DFT results

α-alumina, C incorporated on the O sublattice next to Zn incorporated on the Al sublattice (C_O–Zn_Al), charge 0, spin 1/2, about C1 symmetry, nucleus: O with 3 Al at 1.82 to 2.03 Å and 1 Zn at 2.11 Å, 2.55 Å from the atom with the most spin; r2SCAN on HSE06 geometries (remark: this charge is never the stable one); quadrupole coupling eQVzz/h of ¹⁷O: 1.63 MHz; net spin on the atom (in its Voronoi cell): 0.070 electrons
zircon-type hafnium silicate, Ti incorporated on the Hf sublattice (Ti_Hf), charge -1, spin 1/2, about D2d symmetry, nucleus: O with 1 Si at 1.62 Å and 2 Hf at 2.12 to 2.25 Å, 4.05 Å from the atom with the most spin, mean of 8 alike; r2SCAN on HSE06 geometries (remark: the sign means little, as η is near 1); quadrupole coupling eQVzz/h of ¹⁷O: -2.66 MHz
beta-Ga2O3 (space group C2/m), In on Ga's site next to S on O's site, charge +1, spin 1/2, on the O site with 3 Ga at a mean 1.91 Å and the Ga site with 6 O at a mean 2.00 Å, about C1 symmetry, nucleus: O with 3 Ga at 1.88 to 2.06 Å and 1 In at 2.18 Å, 3.05 Å from the atom with the most spin; r2SCAN on HSE06 geometries (remark: this charge is never the stable one); quadrupole coupling eQVzz/h of ¹⁷O: -2.08 MHz; net spin on the atom (in its Voronoi cell): 0.027 electrons
tetragonal SrTiO3 (space group I4/mcm), Co on Ti's site, charge -2, spin 3/2, about Ci symmetry, nucleus: O with 1 Ti at 1.81 Å, 1 Co at 2.05 Å and 4 Sr at 2.70 to 2.79 Å, 2.05 Å from the atom with the most spin, mean of 6 alike; r2SCAN on HSE06 geometries (remark: some of the distortion may be the host's own); quadrupole coupling eQVzz/h of ¹⁷O: -0.75 MHz; net spin on the atom (in its Voronoi cell): 0.050 electrons
HfO₂ (hafnium oxide) (space group Pca2₁, #29), Y incorporated on the Hf sublattice next to Zr incorporated on the Hf sublattice (Y_Hf–Zr_Hf), charge +1, spin 1, about C1 symmetry, nucleus: O with 3 Hf at 2.06 to 2.30 Å and 1 O at 2.31 Å, 2.81 Å from the atom with the most spin; r2SCAN on HSE06 geometries (remark: the electron may be partly the host's own); quadrupole coupling eQVzz/h of ¹⁷O: -5.70 MHz; net spin on the atom (in its Voronoi cell): 0.356 electrons
bixbyite yttrium oxide, Cu incorporated on the Y sublattice (Cu_Y), charge +2, spin 1, on the Y site with 6 O at a mean 2.28 Å, about C1 symmetry, nucleus: O with 3 Y at 2.30 to 2.36 Å, with the most spin, mean of 2 alike; r2SCAN on HSE06 geometries (remark: a lower, rearranged state exists); quadrupole coupling eQVzz/h of ¹⁷O: -14.1 MHz; net spin on the atom (in its Voronoi cell): 0.780 electrons
monoclinic zirconia (space group P2₁/c, #14), Ge incorporated on the Zr sublattice next to an O-site vacancy (Ge_Zr–V_O), charge -1, spin 1/2, on the O site with 3 Zr at a mean 2.09 Å, about C1 symmetry, nucleus: O with 3 Zr at 2.08 to 2.16 Å, 2.97 Å from the atom with the most spin; r2SCAN on HSE06 geometries; quadrupole coupling eQVzz/h of ¹⁷O: 1.86 MHz; net spin on the atom (in its Voronoi cell): 0.017 electrons
wurtzite zinc oxide, Ag incorporated on the Zn sublattice next to N incorporated on the O sublattice (Ag_Zn–N_O), charge +2, spin 1, about Cs symmetry, nucleus: O with 4 Zn at 1.90 to 2.01 Å, 2.86 Å from the atom with the most spin, mean of 2 alike; r2SCAN on HSE06 geometries; quadrupole coupling eQVzz/h of ¹⁷O: -1.45 MHz; net spin on the atom (in its Voronoi cell): 0.022 electrons
zircon-type ZrSiO₄, N incorporated on the O sublattice next to P incorporated on the Si sublattice (N_O–P_Si), charge -1, spin 1/2, about C1 symmetry, nucleus: O with 1 Si at 1.61 Å and 2 Zr at 2.19 to 2.21 Å, 2.21 Å from the atom with the most spin; PBEsol on HSE06 geometries (remark: this charge is never the stable one; the sign means little, as η is near 1); quadrupole coupling eQVzz/h of ¹⁷O: -2.42 MHz
rutile titanium dioxide (space group P4₂/mnm, #136), Pt incorporated on the Ti sublattice (Pt_Ti), charge +1, spin 1/2, about C1 symmetry, nucleus: O with 3 Ti at 1.92 to 2.05 Å, 2.77 Å from the atom with the most spin; r2SCAN on HSE06 geometries (remark: the sign means little, as η is near 1); quadrupole coupling eQVzz/h of ¹⁷O: 1.18 MHz
HfZrO₄ (HZO) (space group Pc, #7), Ga incorporated on the Hf sublattice next to La incorporated on the Hf sublattice (Ga_Hf–La_Hf), polar orthorhombic phase, Hf and Zr in alternate (001) planes, charge -1, spin 1/2, about C1 symmetry, nucleus: O with 1 Ga at 1.93 Å, 1 O at 2.09 Å, 1 Zr at 2.13 Å and 1 La at 2.44 Å, 2.09 Å from the atom with the most spin; HSE06 (remark: this charge is never the stable one; the sign means little, as η is near 1); quadrupole coupling eQVzz/h of ¹⁷O: 6.39 MHz; field-gradient asymmetry η: 0.91
4H-silicon carbide (space group P6₃mc, #186), Si-on-C antisite next to interstitial O (Si_C–Oᵢ), 4H polytype, charge +1, spin 1/2, on the quasi-cubic site of C, about C1 symmetry, nucleus: O with 3 Si at 1.63 to 1.96 Å, part of the defect, 1.63 Å from the atom with the most spin; r2SCAN on HSE06 geometries (remark: this charge is never the stable one); quadrupole coupling eQVzz/h of ¹⁷O: 5.39 MHz; net spin on the atom (in its Voronoi cell): 0.082 electrons